When Ag$_{2}$GdS$_{3}$Tl [Pnma] is calculated with PBE+U, the mean atomic volume is 23.6 Å^3/atom.

We ran GGA-PBE on SiGe3O8 [C2] (-0.8% biaxial strain in the (010) plane) and found that its mean atomic volume is 15.3 Å^3/atom.

We ran LAK on Mn$_{3}$Sn [P6$_{3}$/mmc] (ferromagnetic) (remark: doubtful) and found that its mean atomic volume is 18.0 Å^3/atom.

We ran MACE-MPA-0 (machine-learned potential) on ordered Sn$_{0.25}$Si$_{0.75}$O$_{2}$ [P3m1] and found that its mean atomic volume is 19.8 Å^3/atom.